{"compound": "InAl3P3As", "space_group": "Pmm2", "system": "+1.5% biaxial strain in the (001) plane", "method": "LDA", "energy relative to the unstrained cell [meV/atom]": 3.490, "mean in-plane stress, positive in tension [GPa]": 1.690}
{"compound": "ordered Zn0.5Hg0.5TiO3", "space_group": "R3", "system": "under uniaxial strain of +2.4% in the [0001] direction", "method": "LDA", "energy relative to the unstrained cell [meV/atom]": 3.176, "uniaxial stress, positive in tension [GPa]": 3.913}
{"compound": "YSc3In2N6", "space_group": "P3m1", "system": "+3% equibiaxial strain in (10-10)", "method": "r2SCAN-L", "energy relative to the unstrained cell [meV/atom]": 25.19, "mean in-plane stress, positive in tension [GPa]": 10.68}
{"compound": "MgSbO2F", "space_group": "P21/m", "system": "under uniaxial strain of -2% in the [001] direction", "method": "LDA", "energy relative to the unstrained cell [meV/atom]": 1.649, "uniaxial stress, positive in tension [GPa]": -1.989}
{"compound": "In7P2As2Sb3", "space_group": "R3m", "system": "under uniaxial strain of -1.2% in the [0001] direction", "method": "HSE06", "energy relative to the unstrained cell [meV/atom]": 1.285, "uniaxial stress, positive in tension [GPa]": -1.140}
{"compound": "YHBr2", "space_group": "P63/mmc", "system": "+1.2% biaxial strain in the (0001) plane", "method": "LDA", "energy relative to the unstrained cell [meV/atom]": 2.319, "mean in-plane stress, positive in tension [GPa]": 1.492}
{"compound": "ordered Zn0.5Cd0.25Hg0.25S0.75Se0.25", "space_group": "Pm", "system": "+2.4% equibiaxial strain in (001)", "method": "PBEsol", "energy relative to the unstrained cell [meV/atom]": 7.938, "mean in-plane stress, positive in tension [GPa]": 2.323}
{"compound": "TeAsCl", "space_group": "P63mc", "system": "under uniaxial strain of +1.2% in the [1-100] direction", "method": "rVV10", "energy relative to the unstrained cell [meV/atom]": 0.694, "uniaxial stress, positive in tension [GPa]": 0.670}